First-principles data

rev-vdW-DF2 gives subsurface nitrogen occupying an interstitial position in Sc-terminated ScSi(010) (axis convention c < a < b, Γ_N = 1.7 nm⁻², preferred site between 2.15 and 4.3 Å deep) (remark: run without spin, though it may be magnetic) a wavenumber ν̃ of the lowest of three localised nitrogen vibrations in a static lattice of 282 1/cm, a median of the three nitrogen vibration frequencies in the rigid-lattice approximation of 433 1/cm and a frozen-host frequency of the hardest of the three vibrational modes of the nitrogen atom of 513 1/cm.
rev-vdW-DF2 gives N absorbed interstitially below the stepped Ir(211) surface (least tightly bound of 7 adsorbed N per cell (9.6 per nm²), incorporated at its most favorable site 2.15 to 4.3 Å into the slab, with the others kept on the surface) a wavenumber ν̃ of the lowest of three localised nitrogen vibrations in a static lattice of 675 1/cm, a median of the three nitrogen vibration frequencies in the rigid-lattice approximation of 688 1/cm and a frozen-host frequency of the hardest of the three vibrational modes of the nitrogen atom of 725 1/cm.